When a (001)-oriented surface of palladium selenide Pd5Se4 in P21/c (10.8 Å thick film) is calculated with PET-OMAD-S (machine-learned potential), the surface energy is 0.68 J/m².
When the (100) surface of CaAlSiN3 in P21 (9.8 Å film) is calculated with DFT-HSE06, the surface energy is 1.58 J/m².
When a (110)-oriented surface of MoPt intermetallic in Pmma (7.0 Å thick film) is calculated with DFT-HSE06 (remark: doubtful: it includes the strain energy of another functional's geometry), the surface energy is 3.10 J/m².
When a (100)-oriented surface of copper silicide Cu8Si in I4/mmm (15.0 Å thick film) is calculated with PET-OMat-S (machine-learned potential), the surface energy is 1.60 J/m².